Pt3IrSi4 in Cm by MS2 -> electronic DOS in a window of about ±0.4 eV centered on the Fermi energy 0.225 states/eV per atom
AlNiHf in P-62m by GGA-PBEsol -> electronic DOS in a window of about ±0.4 eV centered on the Fermi energy 0.478 states/eV per atom
NbTaN2 in P31m by TPSS -> electronic DOS in a window of about ±0.4 eV centered on the Fermi energy 0.117 states/eV per atom
TiVRuC in P-3m1, Ir substituting for Ru, 12.5% Ir by DFT-LDA -> electronic DOS in a window of about ±0.4 eV centered on the Fermi energy 0.702 states/eV per atom